Calculated properties

compound	symmetry	system	theory	work function [eV]
orthorhombic Ag6 Au5 Ga1 (001) surface	Immm	11.9 Å slab	r2SCAN+SOC	4.6